rutile MnO$_2$ by r2SCAN+U → overpotential of oxygen evolution 1.14 V, free energy of the step from OH to O 2.37 eV, free energy of adsorbed OH 1.49 eV